DFT results

NaTiNBr in R3m, -1.5% biaxial strain in the (0001) plane
functional: MACE-MPA-0 (machine-learned potential)
energy relative to the unstrained structure: 4.140 meV/atom
average in-plane normal stress (+ tensile, − compressive): -2.733 GPa

ZnPbS2 in R-3m
functional: DFT (PBEsol)
E<sub>f</sub>: -0.50 eV/atom

FeZn in Pm-3m, No. 221
functional: DFT (PBEsol)
density: 8.440 g/cm3
mean nearest-neighbour distance: 2.493 Å
lattice parameter a: 2.879 Å
⟨d<sub>NN</sub>⟩ (Fe site, 8-fold coordination): 2.493 Å

Al3PAs2 in Imm2
functional: DFT (PBEsol)
mean atomic volume: 22.0 Å³/atom

GeSiO<sub>4</sub> in Cmmm, No. 65, -2% biaxial strain in the (001) plane
functional: PET-OMat-S (machine-learned potential)
remark: without LO-TO splitting
top zone-centre optical mode: 876 cm-1

La6ZnInC2 in P4/mmm
functional: DFT (PBEsol)
mean atomic volume: 27.1 Å³/atom

GeSi<sub>2</sub>O<sub>6</sub> in C2, No. 5, +1.5% shear strain between [010] and [100]
functional: PET-OMat-S (machine-learned potential)
remark: without LO-TO splitting
top zone-centre optical mode: 1094 cm-1

Li<sub>6</sub>TeO<sub>6</sub> in R-3, No. 148, +3.6% biaxial strain in the (0001) plane
functional: DFT (PBE)
electron band mass: 0.71 mₑ